First-principles data

Experimentally, unstrained MgTiO3 (geikielite (hexagonal), R-3) has a refractive index of 2.19 (mean index). geikielite (magnesium titanate) (R-3, rhombohedral) (+3% biaxial strain in the (11-20) plane) was studied in r2SCAN, where its frequency of the lowest Γ-point optical mode (negative values denote imaginary frequencies) equals 205.5 cm⁻¹, its one-third of the trace of the high-frequency dielectric tensor equals 4.355 and its long-wavelength refractive index n∞ averaged over polarisation directions equals 2.087.
Within PBEsol, NbZrSnSe₆ (R3, rhombohedral) is found to have a DOS near EF (about ±0.2 eV) of 0.294 states/eV per atom.
Within SevenNet-l3i5+D3(BJ) (machine-learned potential), Gd3CuO6 (P-1) (remark: without LO-TO splitting) is found to have a top zone-centre optical mode of 605 cm⁻¹.
Within mBEEF, TiPd₅P (P4/mmm, tetragonal) is found to have a formation energy from the elements of -0.7 eV per atom.
Within PET-OMAD-S+D3(BJ) (machine-learned potential), InGaAlP₃ (Cm, monoclinic) is found to have a frequency of the lowest Γ-point optical mode (negative values denote imaginary frequencies) of 71.26 cm⁻¹, a directionally averaged lattice thermal conductivity κL at 300 K of 27.67 W m⁻¹ K⁻¹ and a κl,avg (300 K, no isotope scattering) of 27.89 W m⁻¹ K⁻¹.
Within HSE06, Ca₂Rh₂Ag (Immm, orthorhombic) is found to have a V/N of 21 A^3/atom.
Ti2TaRe3 (P3m1) was studied in PBEsol, where its K0 equals 263 GPa.
Within rev-vdW-DF2, Pb₂SiGeC₂ (P3m1, trigonal) is found to have a DOS near EF (about ±0.4 eV) of 0.259 states/eV per atom.
Ni₄BP (P4/mmm, tetragonal) was studied in SevenNet-l3i5 (machine-learned potential), where its GH equals 61.07 GPa, its polycrystalline Young's modulus (Hill) equals 165.6 GPa, its stiffness matrix element C11 equals 275.9 GPa, its stiffness matrix element C12 equals 159.9 GPa, its stiffness matrix element C13 equals 140.5 GPa and its stiffness matrix element C33 equals 285.9 GPa.
HfRhBi (F-43m) was studied in PBEsol (remark: without LO-TO splitting), where its top zone-centre optical mode equals 188 cm⁻¹.
Within RPA@r2SCAN, VMo₃ (Fm-3m, cubic) is found to have a formation energy from the elements of -0.1 eV per atom.
VCuGa₂ (P4/mmm, tetragonal) was studied in HSE06, where its stiffness matrix element C13 equals 98.14 GPa, its stiffness matrix element C33 equals 242.1 GPa, its stiffness matrix element C44 equals 77.45 GPa, its ν_VRH equals 0.264, its polycrystalline longitudinal sound velocity equals 5.688 km s⁻¹ and its transverse elastic wave velocity in the polycrystal equals 3.223 km s⁻¹.
Within PBEsol+DMFT, Rh₂PtNiAl₄ (R-3m, rhombohedral) (+3% shear strain between [1-100] and [0001]) is found to have a largest paramagnetic-state d-shell local moment at long times of 0.118 Bohr magnetons, a largest instantaneous d-electron local moment of 1.100 Bohr magnetons and an effective mass enhancement of 1.157.
MgZn₄O₅ (I-4, tetragonal) was studied in PBEsol (remark: doubtful), where its total (electronic + ionic) dielectric constant equals 9.
TiVW (I4mm, tetragonal) was studied in HSE06, where its frequency of the lowest Γ-point optical mode (negative values denote imaginary frequencies) equals 170.9 cm⁻¹.
Zr₃InN (Pm-3m, cubic) was studied in rVV10, where its formation energy from the elements equals -0.9 eV per atom.
rhombohedral KNbO3 (R3m) (-1.5% uniaxial strain along [1-100]) was studied in PBEsol, where its strain energy per atom equals 1.442 meV atom⁻¹ and its uniaxial stress (tension positive) equals -2.827 GPa.
Hf₃S₂ (I4/mmm, tetragonal) was studied in r2SCAN+D3(BJ), where its DOS near EF (about ±0.2 eV) equals 0.289 states/eV per atom.
Ba2ZrGeO6 (P4/mmm) was studied in rigid-ion Morse (force field), where its V/N equals 13 A^3/atom.
WNbAs₂P₂ (Cm, monoclinic) was studied in PET-OMAD-S (machine-learned potential), where its K0 equals 151 GPa.
Pb2GaNbO6 (P4/mmm) was studied in PBEsol (remark: without LO-TO splitting), where its top zone-centre optical mode equals 715 cm⁻¹.
SbTeO (I4/mmm, tetragonal) was studied in SevenNet-0 (machine-learned potential) (remark: doubtful: it relaxed to a cell whose proportions differ from the given one's by over 8%), where its frequency of the lowest Γ-point optical mode (negative values denote imaginary frequencies) equals -79.37 cm⁻¹.
InAl₃P₂Sb₂ (R3m, rhombohedral) (+1% biaxial strain in the (0001) plane) was studied in r2SCAN, where its strain energy per atom equals 2.240 meV atom⁻¹ and its average in-plane normal stress (+ tensile, − compressive) equals 1.353 GPa.
Y₂Hf₃TiIr₄ (C222, orthorhombic) was studied in PBEsol, where its DOS near EF (about ±0.4 eV) equals 0.806 states/eV per atom, its GH equals 35.05 GPa, its polycrystalline Young's modulus (Hill) equals 97.59 GPa, its highest zone-center phonon frequency of the computed cell equals 275.1 cm⁻¹, its energy relative to the composition-weighted average of YTi₂Ir₂ and YHf₂Ir₂ in their I4/mmm forms equals 12.03 meV atom⁻¹ and its ν_VRH equals 0.392.